Calculated properties

crystal, case, functional, remark, result
"hexagonal Al₀.₆₇Sc₀.₃₃N (layered, basal planes fixed flat) with site occupancies of 8.33% Zn (cation) and 8.33% O (anion)", "zero stress, one Al₂₈Sc₁₆Zn₄N₄₄O₄ special quasirandom structure (SQS)", r2SCAN+rVV10, -, volume per cation site 22.07 Å³; c/a ratio 1.266
"Ga:Hf₀.₇₅Zr₀.₂₅O₂ in the non-polar Pbcn phase, with Ga on 12.5% of cation sites and compensating V_O on 3.12% of O sites", "zero stress, one Hf₂₁Zr₇Ga₄O₆₂ special quasirandom structure (SQS)", r2SCAN+rVV10, -, volume per cation site 35.64 Å³
"layered hexagonal phase of ZnO with a beryllium cation fraction of 8.33%, constrained to stay flat", "film constrained in plane to the (0001) net of the wurtzite phase, equibiaxial strain +3%, alloy modeled by one Zn₄₄Be₄O₄₈ SQS", r2SCAN+rVV10, -, volume per cation site 21.61 Å³; c/a ratio 1.422; mean in-plane stress (positive if tensile) -6.0 GPa
polar orthorhombic (Pca21) Hf0.5Zr0.5O2 with uncompensated vacancies on 1.56% of the O sites, "(111) film at +2% biaxial strain, one quasi-random Hf16Zr16O63 cell, uniform polarization reversal with oxygen crossing the cation planes, through Pbcm", r2SCAN+rVV10, -, volume per cation site (at the transition state) 33.53 Å³; calculated band gap (at the transition state) 2.1 eV
layered hexagonal (held flat) GaN with Mg on 25% of the cation sites and W on 8.33% of the cation sites, "stress-free, one quasi-random Ga32Mg12W4N48 cell", r2SCAN+rVV10, -, volume per cation site 22.83 Å³; c/a ratio 1.340
Nd-substituted polar orthorhombic ZrO₂ with Nd on 6.25% of cation sites and 1.56% of the O sites vacant to compensate it, "0% biaxially strained (001) film, disorder represented by a single Zr₃₀Nd₂O₆₃ SQS, concerted polarization flip, polar and spacer layers exchanging roles", r2SCAN+rVV10, 4f levels left out, volume per cation site (at the transition state) 34.52 Å³; calculated band gap (at the transition state) 4.0 eV
polar orthorhombic (Pca21) HfO2 with La on 6.25% of the cation sites and compensating vacancies on 1.56% of the O sites, "(001) film at +2% biaxial strain, one quasi-random Hf30La2O63 cell, lowest unconstrained path found for polarization reversal in 32 formula units", r2SCAN+rVV10, -, volume per cation site (at the transition state) 34.76 Å³; calculated band gap (at the transition state) 4.1 eV
wurtzite-phase AlN in which 2.08% of the anions are replaced by carbon and 2.08% by oxygen, "zero stress, Al₄₈CN₄₆O supercell, homogeneous polarization switching via the layered hexagonal phase", r2SCAN+rVV10, -, volume per cation site (at the transition state) 19.64 Å³; c/a ratio (at the transition state) 1.303; calculated band gap (at the transition state) 3.8 eV
antipolar orthorhombic (Pbca) ZrO2 with La on 6.25% of the cation sites and compensating vacancies on 1.56% of the O sites, "clamped to the polar phase's (111) plane at -2% biaxial strain, in its own lowest orientation, one quasi-random Zr30La2O63 cell", r2SCAN+rVV10, -, volume per cation site 33.54 Å³; mean in-plane stress (positive if tensile) -7.8 GPa
polar orthorhombic HfO₂ (space group Pca2_1) with 3.12% of the cations replaced by Sr and 6.25% by Ta, "zero stress, one Hf₂₉Ta₂SrO₆₄ special quasirandom structure (SQS)", r2SCAN+rVV10, -, volume per cation site 33.28 Å³; mean polar displacement of the anions from their fluorite sites 0.288 Å
"Pca21-phase ZrO₂ with strontium on 3.12% of its cation sites, 1.56% of its O sites vacant to compensate and a further 3.12% vacant without compensation", "zero stress, one Zr₃₁SrO₆₁ SQS supercell, coherent switching, oxygen moving across the cation planes, Pbcm pathway", r2SCAN+rVV10, -, volume per cation site (at the transition state) 32.96 Å³; calculated band gap (at the transition state) 1.3 eV
polar orthorhombic Hf₀.₅Zr₀.₅O₂ (space group Pca2_1) with 12.5% of the cations replaced by Sc and 6.25% by W, "no applied stress, one quasirandom Hf₁₃Zr₁₃Sc₄W₂O₆₄ supercell, single-domain homogeneous reversal by way of the T phase (P4_2/nmc)", r2SCAN+rVV10, the tetragonal structure is distorted, volume per cation site (at the transition state) 33.74 Å³; calculated band gap (at the transition state) 3.0 eV
"Ca,Nb co-doped antipolar orthorhombic Pbca ZrO₂ with 6.25% Ca and 12.5% Nb on the cation sites", "zero stress, one Zr₂₆Nb₄Ca₂O₆₄ special quasirandom structure (SQS)", r2SCAN+rVV10, -, volume per cation site 33.58 Å³
polar orthorhombic (Pca21) HfO2 with Be on 3.12% of the cation sites and compensating vacancies on 1.56% of the O sites, "(111) film at -2% biaxial strain, one quasi-random Hf31BeO63 cell, lowest unconstrained path found for polarization reversal in 32 formula units", r2SCAN+rVV10, -, volume per cation site (at the transition state) 32.55 Å³; calculated band gap (at the transition state) 4.1 eV
Hf-doped wurtzite AlN with Hf on 6.25% of cation sites and charge-compensating vacancies on 2.08% of cation sites, "film orientation (0001), -2% biaxial strain, single quasi-random Al₄₄Hf₃N₄₈ supercell, lowest unconstrained path located for switching 48 formula units", r2SCAN+rVV10, -, volume per cation site (at the transition state) 21.17 Å³; c/a ratio (at the transition state) 1.680; calculated band gap (at the transition state) 3.0 eV
Mn-doped wurtzite ZnO with Mn on 4.17% of cation sites, "zero stress, one Zn₄₆Mn₂O₄₈ special quasirandom structure (SQS)", r2SCAN+rVV10, -, volume per cation site 23.52 Å³; c/a ratio 1.611; mean internal parameter u 0.3796; net spin moment of the cell (from a start with parallel spins) 10 μB
"(Ca, Hf)-codoped w-GaN with Ca on 16.7% and Hf on 16.7% of cation sites", "film orientation (0001), 0% biaxial strain, single quasi-random Ga₃₂Ca₈Hf₈N₄₈ supercell, lowest unconstrained path located for switching 48 formula units", r2SCAN+rVV10, -, volume per cation site (at the transition state) 25.90 Å³; c/a ratio (at the transition state) 1.594; calculated band gap (at the transition state) 1.7 eV
As-doped wurtzite Al₀.₆₇Sc₀.₃₃N (8.33% anion substitution), "zero stress, one Al₃₂Sc₁₆N₄₄As₄ special quasirandom structure (SQS)", r2SCAN+rVV10, -, volume per cation site 24.48 Å³; c/a ratio 1.543; mean internal parameter u 0.3933
zinc blende AlN with Mg on 25% of the cation sites and W on 8.33% of the cation sites, "stress-free, one quasi-random Al32Mg12W4N48 cell", r2SCAN+rVV10, -, volume per cation site 22.48 Å³
"Hf₀.₇₅Zr₀.₂₅O₂:Ge (Pca2₁, Ge on 6.25% of cation sites)", "fully relaxed, one Hf₂₃Zr₇Ge₂O₆₄ SQS, lowest unconstrained polarization switching pathway found for 32 f.u.", r2SCAN+rVV10, -, volume per cation site (at the transition state) 33.42 Å³; calculated band gap (at the transition state) 4.7 eV
wurtzite AlN with Zn on 8.33% of the cation sites and Ti on 8.33% of the cation sites, "(0001) film at +1% biaxial strain, one quasi-random Al40Zn4Ti4N48 cell, lowest unconstrained path found for polarization reversal in 48 formula units", r2SCAN+rVV10, -, volume per cation site (at the transition state) 21.78 Å³; c/a ratio (at the transition state) 1.581; calculated band gap (at the transition state) 2.0 eV
zb-ZnO with 4.17% S on the anion sublattice, "no applied stress or strain, modeled with a Zn₄₈O₄₆S₂ cell", r2SCAN+rVV10, -, volume per cation site 23.88 Å³
Ba/W co-doped tetragonal HfO₂ (P42/nmc) with 3.12% Ba and 3.12% W on the cation sites, "zero stress, one Hf₃₀BaWO₆₄ special quasirandom structure (SQS)", r2SCAN+rVV10, "the tetragonal cell is distorted, and is tetragonal only on average", volume per cation site 33.69 Å³
"Zn/Hf co-substituted Al₀.₇₅Sc₀.₂₅N in the layered hexagonal phase, kept flat, with cation-site fractions of 4.17% and 4.17%, respectively", "zero stress, one Al₃₂Sc₁₂Hf₂Zn₂N₄₈ special quasirandom structure (SQS)", r2SCAN+rVV10, -, volume per cation site 21.73 Å³; c/a ratio 1.256
"zinc blende Zn₀.₆₇Mg₀.₃₃O doped with Sc on 8.33% of cation sites, charge-compensated by cation vacancies on 4.17% of cation sites", "zero stress, one Zn₂₆Mg₁₆Sc₄O₄₈ special quasirandom structure (SQS)", r2SCAN+rVV10, -, volume per cation site 23.87 Å³
Y-doped wurtzite AlN with Y on 8.33% of cation sites, "(0001) film with ε_xx = ε_yy = -2% in the film plane, one Al₄₄Y₄N₄₈ SQS supercell, all dipoles reversed together via the layered hexagonal structure", r2SCAN+rVV10, -, volume per cation site (at the transition state) 19.45 Å³; c/a ratio (at the transition state) 1.504; calculated band gap (at the transition state) 3.2 eV
Zr-doped wurtzite AlN with Zr on 6.25% of cation sites and charge-compensating vacancies on 2.08% of cation sites, "film orientation (0001), +2% biaxial strain, single quasi-random Al₄₄Zr₃N₄₈ supercell, lowest unconstrained path located for switching 48 formula units", r2SCAN+rVV10, -, volume per cation site (at the transition state) 21.82 Å³; c/a ratio (at the transition state) 1.521; calculated band gap (at the transition state) 2.7 eV
"ZrO₂:Ce (Pca2₁, Ce on 6.25% of cation sites)", "biaxially strained (+2%) (001) film, single Zr₃₀Ce₂O₆₄ SQS, coherent polarization reversal through the tetragonal structure", r2SCAN+rVV10, "the tetragonal structure is no minimum here, so the path may pass by others", volume per cation site (at the transition state) 35.43 Å³; calculated band gap (at the transition state) 2.6 eV
"(Ca, Zr)-codoped w-GaN with Ca on 16.7% and Zr on 16.7% of cation sites", "(0001) film with ε_xx = ε_yy = -2% in the film plane, one Ga₃₂Ca₈Zr₈N₄₈ SQS supercell, all dipoles reversed together via the layered hexagonal structure", r2SCAN+rVV10, -, volume per cation site (at the transition state) 25.30 Å³; c/a ratio (at the transition state) 1.643; calculated band gap (at the transition state) 1.9 eV
cubic zinc-blende ZnS with 41.7% of the cations substituted by Mg, "zero stress, one Zn₂₈Mg₂₀S₄₈ special quasirandom structure (SQS)", r2SCAN+rVV10, -, volume per cation site 41.25 Å³
"(Zn, Zr)-codoped w-GaN with Zn on 8.33% and Zr on 8.33% of cation sites", "film orientation (0001), -2% biaxial strain, single quasi-random Ga₄₀Zn₄Zr₄N₄₈ supercell, lowest unconstrained path located for switching 48 formula units", r2SCAN+rVV10, -, volume per cation site (at the transition state) 23.33 Å³; c/a ratio (at the transition state) 1.709; calculated band gap (at the transition state) 2.0 eV